| Formula | Space group | Theory | Energy of the minimum direct gap above E_g in r²SCAN-based G₀W₀ [eV] |
|---|---|---|---|
| PtO2 (platinic oxide) | Fd-3m | G₀W₀@r²SCAN | 0.00 |
| Li2PtO3 | C2/m | G₀W₀@r²SCAN | 0.02 |